{"compound": "Ga2GeO5", "space_group": "P-1, no. 2", "method": "r2SCAN meta-GGA", "elastic shear modulus [GPa]": 85, "elastic modulus (E) [GPa]": 217}